PBEsol predicts that the (001) surface of PtSbSe [P213] (9.5 Å film) has an electron work function of 4.71 eV.
r2SCAN gives an Ag atom occupying a Mg lattice site (Ag_Mg) (site 1 of 2) in Mg3MoN4 (magnesium molybdenum nitride) [Pmn2_1] (on 1 of 12 sublattice sites) a total magnetic moment per cell of 1 Bohr magnetons and a largest local spin magnetic moment μ_spin of 0.241 Bohr magnetons.
PBEsol predicts that the (110) facet of Sc4CoCu3 intermetallic [P4/mmm] (4.5 Å thin film) has a D(E) averaged from about 0.2 eV below to about 0.2 eV above EF of 0.927 states/eV per atom and a largest local spin magnetic moment μ_spin of 0.000 Bohr magnetons.
r²SCAN+rVV10 predicts that a Ni atom occupying an Ag lattice site (Ni_Ag) (site 4 of 4) in Ag4CdGe2S7 [Cc] (on 1 of 8 sublattice sites) (remark: doubtful: it includes the strain energy of another functional's geometry) has a substitution energy of 0.20 eV.
r²SCAN+D4 gives a Hg atom occupying an Al lattice site (Hg_Al) (site 1 of 2) in InGaAl2S6 (indium gallium aluminum sulfide) [R3] (on 1 of 6 sublattice sites) a total magnetic moment per cell of 1 Bohr magnetons and a largest local spin magnetic moment μ_spin of 0.092 Bohr magnetons.
r2SCAN predicts that an Al atom occupying a Mg lattice site (Al_Mg) in MgTiTa intermetallic [P4/nmm] (x_Al = 5.56%) has a D(E) averaged from about 0.4 eV below to about 0.4 eV above EF of 0.886 states/eV per atom.
vdW-DF2 predicts that the (110) facet of HfZrCoNi intermetallic [Amm2] (3.8 Å thin film) has a D(E) averaged from about 0.2 eV below to about 0.2 eV above EF of 1.024 states/eV per atom.
PBEsol predicts that the (100) surface of ScAu3 [Pmmn] (4.8 Å film) has an electron work function of 4.60 eV.
PBEsol gives a neutral Co-on-Fe antisite (Co_Fe) (next to 6 Co, 1 Fe and 7 Ga) in Fe3Co2Ga3 intermetallic [R3m] (48-atom cell, chemical potentials of the pure elements) a formation enthalpy of -0.41 eV.
r2SCAN gives a Cl atom occupying a Te lattice site (Cl_Te) (site 1 of 3) in Hg6SeTe5 [P2] (on 1 of 10 sublattice sites) a substitution energy of -0.20 eV.
HSE06 gives orthorhombic cesium permanganate(001) surface [Pnma] (4.0 Å thin film) a calculated electronic band gap of 3.74 eV.
PET-OMat-S (machine-learned potential) gives Co3NiAl3 [R3m] a polycrystalline shear modulus in the Voigt-Reuss-Hill approximation of 65.32 GPa, a Hill Young's modulus EH of 169.3 GPa, a C11 of 217.5 GPa, a C12 of 108.7 GPa, a C13 of 73.92 GPa and a C33 of 303.2 GPa.